First-principles data

- Pb₂Li₃NaO₆ (C2/m, no. 12): HSE06 calculated direct gap Eg^dir 2.98 eV, calculated Eg (with SOC) 2.86 eV, calculated lowest direct bandgap including spin-orbit interaction 2.98 eV
- AmTe2O5Br (I4/mmm): HSE06 calculated direct gap Eg^dir 3.15 eV
- MgIn2VO6 (P1): HSE06 calculated direct gap Eg^dir 2.81 eV
- U₂AcRb₃Te₆ (C2/m, no. 12): HSE06 calculated direct gap Eg^dir 1.32 eV
- C17H13NOS2 (P-1): HSE06 calculated direct gap Eg^dir 2.63 eV, calculated Eg (with SOC) 2.50 eV
- C₈H₁₂CdN₁₀O₂ (Cc, no. 9): HSE06 calculated direct gap Eg^dir 5.76 eV, calculated Eg (with SOC) 5.70 eV
- TlNbF6 (R-3): HSE06 calculated direct gap Eg^dir 5.32 eV, calculated Eg (with SOC) 5.28 eV, calculated lowest direct bandgap including spin-orbit interaction 5.28 eV
- C10H22Cl6Ga2Se2 (P-1): HSE06 calculated direct gap Eg^dir 5.59 eV, calculated Eg (with SOC) 5.57 eV
- C₁₄H₁₅NO (P1̄, no. 2): HSE06 calculated direct gap Eg^dir 4.72 eV, calculated Eg (with SOC) 4.67 eV
- Zr₂CuNaF₁₁ (P1̄, no. 2): r²SCAN+U calculated direct gap Eg^dir 3.31 eV
- V₆BaSe₈ (R3̄, no. 148): HSE06 calculated direct gap Eg^dir 0.94 eV
- AgNaRbSb (P2₁/m, no. 11): HSE06 calculated direct gap Eg^dir 1.47 eV, calculated Eg (with SOC) 0.99 eV, calculated lowest direct bandgap including spin-orbit interaction 1.37 eV